[harmonic transition-state theory on optB88-vdW//rev-vdW-DF2] CHC* + O* -> C2* + OH* on Ru (10-15) (remark: the same calculation in rev-vdW-DF2 missed its lab check on barriers; a lower path, on which other bonds change too, may exist): log10 of the forward rate coefficient in s⁻¹ per surface site at 200 °C, for unit coverages of the reactants = -8.9, log10 of the forward rate coefficient in s⁻¹ per surface site at 300 °C, for unit coverages of the reactants = -5.1, log10 of the forward rate coefficient in s⁻¹ per surface site at 400 °C, for unit coverages of the reactants = -2.4, log10 of the reverse rate coefficient in s⁻¹ per surface site at 300 °C, for unit coverages of the reacting species = -2.0
[harmonic transition-state theory on rev-vdW-DF2] the reaction Mo((CH3)3CN)2(N(CH3)2)2* → Mo((CH3)3CN)2(CH3NCH2)(N(CH3)2)* + H* on Mo(321) (remark: this method missed its lab check on barriers; only an estimate, as no saddle converged; further bonds break past the saddle): log₁₀ of the forward rate constant kf (s⁻¹) at 200 °C = 9.2, log₁₀ of the forward rate constant kf (s⁻¹) at 300 °C = 9.7, log₁₀ of the forward rate constant kf (s⁻¹) at 400 °C = 10.1, log10 of the reverse rate coefficient in s⁻¹ per surface site at 300 °C, for unit coverages of the reacting species = -3.9, log10 γ at 300 °C, γ = reaction probability per gas-surface collision = 0.0